r2SCAN meta-GGA predicts that calcium tungstate in P2/c has a distance between the nearest tungsten and oxygen atoms of 1.78 Å and a distance between the nearest calcium and oxygen atoms of 2.29 Å.
r2SCAN meta-GGA predicts that calcium peroxide in Pna21 (remark: The zero-point shift is larger than 1.5 eV, far beyond any that we have tested, so it's doubtful) has a hole Fröhlich coupling constant of 8.3 and an electron polaron coupling constant α of 5.1.
r2SCAN + spin-orbit coupling predicts that electron transport in Sc2Rh5GeB2 in P4/mbm (remark: The undoped crystal's own electrons and holes change the coefficient by 10 μV/K or more up to 10²¹ per cm³ at 300 K, up to 10²¹ at 600 K and up to 10²¹ at 900 K, and the second set's often at heavier doping and lower temperature too. Those values hang on the overlap, and on giving electrons and holes the same relaxation time. r2SCAN can close a real gap. HSE06 gives these bands no gap) has a Seebeck coefficient at 600 K and a carrier concentration of 1e+18 cm⁻³ of -24 uV/K, a Seebeck coefficient at 600 K and a carrier concentration of 1e+19 cm⁻³ of -24 uV/K, a Seebeck coefficient at 600 K and a carrier concentration of 1e+20 cm⁻³ of -24 uV/K and a Seebeck coefficient at 600 K and a carrier concentration of 1e+21 cm⁻³ of -23 uV/K.
r2SCAN and r2SCAN+rVV10 predicts that ilmenite-type TlSbO3 in R-3 has a static k value of 10.6.
HSE06 + spin-orbit coupling gives holes in the valence band of lithium yttrium molybdate in P-1 (remark: The holes are so heavy that they may hop rather than move in bands, which the calculation assumes) a Seebeck coefficient at 300 K and a carrier concentration of 1e+18 cm⁻³ of 758 uV/K, a Seebeck coefficient at 300 K and a carrier concentration of 1e+19 cm⁻³ of 560 uV/K, a Seebeck coefficient at 300 K and a carrier concentration of 1e+20 cm⁻³ of 361 uV/K and a Seebeck coefficient at 300 K and a carrier concentration of 1e+21 cm⁻³ of 163 uV/K.
r2SCAN + spin-orbit coupling predicts that holes in the valence band of Na4OI2 in I4/mmm (remark: The holes are so heavy that they may hop rather than move in bands, which the calculation assumes) has a peak thermoelectric power factor per relaxation time at 300 K of 10 ×10¹⁰ W/(m K² s), a peak thermoelectric power factor per relaxation time at 600 K of 17 ×10¹⁰ W/(m K² s) and a peak thermoelectric power factor per relaxation time at 900 K of 16 ×10¹⁰ W/(m K² s).
r2SCAN meta-GGA gives SmEr3S6 in P21/m (at 300 K) a percentage ratio of third-order to harmonic forces under classical thermal sampling of 17, a Γ_4ph as a percentage of Γ_total for heat-carrying phonons of 4 and a coherences' conductivity κC as a percentage of total lattice thermal conductivity of 6.
r2SCAN+U and HSE06 gives Ni7(TeO3)6Cl2 in R-3 a highest longitudinal-optic (LO) polar mode frequency of 806 cm⁻¹.
r2SCAN meta-GGA predicts that RbCu2VS4 in Ama2 (remark: signs depend on the cell's orientation) has a second-order non-linear optical coefficient d33 of -9.85 pm/V, a second-order non-linear optical coefficient d32 of -8.78 pm/V and a second-order non-linear optical coefficient d31 of 6.02 pm/V.
r2SCAN meta-GGA gives GeNb2O6 in Cc (remark: signs depend on the cell's orientation) a bare electronic contribution to r13 of 0.59 pm/V, a bare electronic contribution to r53 of 0.63 pm/V, a bare electronic contribution to r11 of 0.27 pm/V, a bare electronic contribution to r51 of 0.64 pm/V, a bare electronic contribution to r62 of 0.20 pm/V and a bare electronic contribution to r42 of -0.08 pm/V.
r2SCAN meta-GGA gives MgScInS4 in Imma (remark: without LO-TO splitting) a highest Γ-point phonon frequency of 378 cm⁻¹.
r2SCAN meta-GGA predicts that Na8TiAs4 in Fd-3m has a per-axis rms displacement of Na atoms from equilibrium at 0 K of 0.075 Å, a per-axis rms displacement of Ti atoms from equilibrium at 0 K of 0.044 Å and a per-axis rms displacement of As atoms from equilibrium at 0 K of 0.046 Å.
r2SCAN + spin-orbit coupling gives holes in the valence band of CdGa4Sb4S in R3m (remark: The undoped crystal's own electrons and holes change the coefficient by 10 μV/K or more up to 10¹⁸ per cm³ at 600 K and up to 10¹⁹ at 900 K, and the second set's often at heavier doping and lower temperature too. Those values, of which some even have their sign reversed, hang on the gap, and on giving electrons and holes the same relaxation time. r2SCAN usually makes a gap too narrow. HSE06 gives these bands a gap of 0.55 eV) a Seebeck coefficient at 900 K and a carrier concentration of 1e+18 cm⁻³ of -40 uV/K, a Seebeck coefficient at 900 K and a carrier concentration of 1e+19 cm⁻³ of 203 uV/K and a Seebeck coefficient at 900 K and a carrier concentration of 1e+20 cm⁻³ of 135 uV/K.
r2SCAN + spin-orbit coupling gives FeSbSe in P21/c (remark: The undoped crystal's own electrons and holes change the coefficient by 10 μV/K or more up to 10¹⁹ per cm³ at 600 K and up to 10²⁰ at 900 K, and the second set's often at heavier doping and lower temperature too. Those values, of which some even have their sign reversed, hang on the gap, and on giving electrons and holes the same relaxation time. r2SCAN usually makes a gap too narrow) a S (undoped, τ ∝ 1/DOS, 600 K) of 131 uV/K and a S (undoped, τ ∝ 1/DOS, 900 K) of -109 uV/K.
r2SCAN meta-GGA gives strontium yttrium oxide in Fd-3m an enthalpy of formation of -3.60 eV atom⁻¹.
r2SCAN meta-GGA predicts that SrAlON in Pca21 has a strongest infrared line wavenumber of 715 cm⁻¹, an absolute infrared intensity of the most intense band of 651 km/mol, a total infrared intensity of 3205 km/mol and a highest longitudinal-optic (LO) polar mode frequency of 851 cm⁻¹.
HSE06 + spin-orbit coupling predicts that holes in Sr3Al3NbSi2O14 in P321 has a Seebeck coefficient at 600 K and a carrier concentration of 1e+18 cm⁻³ of 785 uV/K, a Seebeck coefficient at 600 K and a carrier concentration of 1e+19 cm⁻³ of 586 uV/K, a Seebeck coefficient at 600 K and a carrier concentration of 1e+20 cm⁻³ of 388 uV/K and a Seebeck coefficient at 600 K and a carrier concentration of 1e+21 cm⁻³ of 185 uV/K.
r2SCAN+U gives orthorhombic yttrium manganite a per-axis rms displacement of Y atoms from equilibrium at 298 K of 0.068 Å, a per-axis rms displacement of Mn atoms from equilibrium at 298 K of 0.063 Å and a per-axis rms displacement of O atoms from equilibrium at 298 K of 0.076 Å.
r2SCAN + spin-orbit coupling predicts that electron transport in orthorhombic silver aluminate has a Seebeck coefficient at 900 K and a carrier concentration of 1e+18 cm⁻³ of -515 uV/K, a Seebeck coefficient at 900 K and a carrier concentration of 1e+19 cm⁻³ of -321 uV/K and a Seebeck coefficient at 900 K and a carrier concentration of 1e+20 cm⁻³ of -143 uV/K.
r2SCAN meta-GGA gives Nb5Pd4P4 in I4/m an average linear thermal expansion coefficient at 300 K of 8.7 ×10⁻⁶ K⁻¹, a linear thermal expansivity α averaged over the range 300–1000 K of 9.3 ×10⁻⁶ K⁻¹, a fully quasi-harmonic thermal expansion coefficient at 300 K of 9.2 ×10⁻⁶ K⁻¹, a mode-averaged Grüneisen parameter ⟨γ⟩ at T = 300 K of 2.03, an isochoric temperature derivative of pressure at 300 K of 5.1 MPa/K and a relative volume increase due to zero-point motion of 0.40 % of volume.
HSE06 + spin-orbit coupling gives YCuHfS4 in Imma a S (undoped, τ ∝ 1/DOS, 600 K) of -636 uV/K and a S (undoped, τ ∝ 1/DOS, 900 K) of -473 uV/K.
r2SCAN meta-GGA predicts that Ti4SiN3 in P63/mmc has a per-axis rms displacement of Ti atoms from equilibrium at 298 K of 0.057 Å, a per-axis rms displacement of Si atoms from equilibrium at 298 K of 0.093 Å and a per-axis rms displacement of N atoms from equilibrium at 298 K of 0.058 Å.
r2SCAN+rVV10 predicts that BaCdSbF in P4/nmm has an enthalpy of formation of -2.05 eV atom⁻¹.
r2SCAN meta-GGA gives MgBeSe2 in I-42d a first moment of the normalized magnesium partial phonon density of states of 255 cm⁻¹, a first moment of the normalized beryllium partial phonon density of states of 439 cm⁻¹ and a first moment of the normalized selenium partial phonon density of states of 151 cm⁻¹.